ZrCoCe₂O₆ [Fm3̄m]
functional: PBE
magnetic moment: 0.30 μB/atom

IrMn₃C [P4̄m2]
functional: r²SCAN
magnetic moment: 0.00 μB/atom

Rb2MnS2 [Ibam]
functional: PBE
remark: not the ground state
magnetic moment: 1.00 μB/atom

AuPtMnCo₂Al₅ [Pm], fixed Al₅Co₂MnPtNi cell
functional: LDA
magnetic moment: 0.13 μB/atom

SnCo₃PtS₂ [R3̄m]
functional: LDA (VWN)
magnetic moment: 0.35 μB/atom

ReTaW₂S₈ [P6̄m2], +1% [112̄0] uniaxial strain
functional: PBE+D3(BJ)
magnetic moment: 0.05 μB/atom

Pd₂Co₅ [C2/m], biaxially strained by +3% in the (100) plane
functional: LDA (VWN)
magnetic moment: 1.30 μB/atom

FeInO₃ [R3̄c]
functional: RPBE
magnetic moment: 0.54 μB/atom

AuCrO₂ [R3̄m], at 10 GPa
functional: PBEsol+U
magnetic moment: 0.75 μB/atom

FeLu₂B₂C₂ [Ibam]
functional: PBE
magnetic moment: 0.00 μB/atom

Co₂RbF₆ [Imma]
functional: r²SCAN
magnetic moment: 0.05 μB/atom

CuCo [P6₃/mmc]
functional: PBEsol
magnetic moment: 0.79 μB/atom